DFT results

Within r2SCAN+rVV10, C$_{17}$H$_{12}$Br$_{2}$S$_{5}$ (P$\bar{1}$) is found to have a formation energy of 0.07 eV per atom.